* Ga₂AlSb₃ in #119, neutral V_Al, under -1% of biaxial strain in the (001) plane, 30-atom cell, from the pure elements: PBEsol (remark: doubtful) formation energy 2.1 eV